Computed values

WSi2 (I4/mmm), C11b-type, under equal biaxial tensile strains in (100), zero stress normal to the plane by DFT (r2SCAN) (remark: not checked against measurements; approximate; only a few wavevectors were tested) => soft-phonon-limited theoretical strength (true stress) 29.6 GPa, nominal biaxial strain at the first lattice instability 8.2 %
AlNi (Pm-3m), (100) biaxial tension, equal in-plane strains, zero out-of-plane normal stress by DFT (r2SCAN) (remark: not checked against measurements; approximate; only a few wavevectors were tested) => soft-phonon-limited theoretical strength (true stress) 14.9 GPa, nominal biaxial strain at the first lattice instability 7.6 %
CoSi2 (Fm-3m), fluorite structure, [111] tension superimposed on a constant hydrostatic tension of 2 GPa, other stress components relaxed, stress and strain relative to the hydrostatic state by DFT (r2SCAN) (remark: not checked against measurements; approximate; only a few wavevectors were tested) => soft-phonon-limited theoretical strength (true stress) 32.1 GPa, engineering strain at which the crystal first becomes unstable in tension 23.5 %
W (Im-3m), (110) biaxial tension, equal in-plane strains, zero out-of-plane normal stress by DFT (r2SCAN) (remark: not checked against measurements; approximate; only a few wavevectors were tested) => σ_true at first loss of stability (elastic instability) 29.9 GPa, nominal biaxial strain at the first lattice instability 9.6 %
Rh (Fm-3m), (110) biaxial tension, equal in-plane strains, zero out-of-plane normal stress by DFT (r2SCAN) (remark: not checked against measurements; run without spin, though a magnetic state lies lower at the highest stress; approximate; only a few wavevectors were tested) => soft-phonon-limited theoretical strength (true stress) 31.5 GPa, nominal biaxial strain at the first lattice instability 8.3 %
Al (Fm-3m), stretched along [100] with all other stress components relaxed to a constant 2 GPa hydrostatic tension, stress and strain in excess of their hydrostatic values by DFT (r2SCAN) (remark: not checked against measurements; approximate; only a few wavevectors were tested) => soft-phonon-limited theoretical strength (true stress) 11.0 GPa, engineering strain at which the crystal first becomes unstable in tension 17.8 %
Nb (Im-3m), tensile axis ∥ [100], all other σ_ij = 0 by DFT (r2SCAN) (remark: not checked against measurements; approximate; only a few wavevectors were tested) => σ_true at first loss of stability (elastic instability) 7.36 GPa, engineering strain at which the crystal first becomes unstable in tension 5.0 %